Computed values

An O atom (bonded to 1 In and 3 Zn; 2.85 Å from the defect) at interstitial H (charge +1; as a hydroxyl; nearest metals Ga at 2.4 Å, Zn at 2.4 Å, Zn at 2.6 Å, Zn at 2.9 Å and Zn at 3.2 Å) in a-InGaZnO4 obtained at a quenching rate of 270 K ps⁻¹ was studied in r²SCAN (remark: not checked against measurements; a learned potential made the glass; without the cell's charged background, about 0.2 eV higher per unit of positive charge; with the core hole its sign may differ), where its initial-state chemical shift of the O 1s binding energy from its mean in the defect-free film equals 0.49 eV and its change in the atom's initial-state O 1s binding energy on introducing the defect equals 0.09 eV.